With harmonic transition-state theory on r2SCAN+rVV10//rev-vdW-DF2, we obtain for the reaction Ru(acac)3* + O* → Ru(acac)2* + CH3C(O)2CHC(CH3)O* on Ru(10-11) (acac: acetylacetonate) (remark: the same calculation in rev-vdW-DF2 missed its lab check on barriers; close to its periodic image, so may depend on the cell's size; the barrier may be far too high, as the path may not begin at the reactant's lowest pose; only an estimate, as no saddle converged) a log10 of the forward rate constant in s⁻¹ (200 °C, per site at unit coverages) of -13.5, a log10 of the forward rate constant in s⁻¹ (300 °C, per site at unit coverages) of -8.6, a log10 of the forward rate constant in s⁻¹ (400 °C, per site at unit coverages) of -5.1 and a log10 of the backward rate constant in s⁻¹ (300 °C, per site at unit coverages) of -5.7.

Calculations on MoCl4* + Zn* → MoCl3* + ZnCl* on Mo(110) with harmonic transition-state theory on r2SCAN+rVV10//rev-vdW-DF2 (remark: the same calculation in rev-vdW-DF2 missed its lab check on barriers; only an estimate, as no saddle converged) yield a log10 of the forward rate constant in s⁻¹ (200 °C, per site at unit coverages) of 3.9, a log10 of the forward rate constant in s⁻¹ (300 °C, per site at unit coverages) of 5.7, a log10 of the forward rate constant in s⁻¹ (400 °C, per site at unit coverages) of 6.9 and a log10 of the backward rate constant in s⁻¹ (300 °C, per site at unit coverages) of 13.1.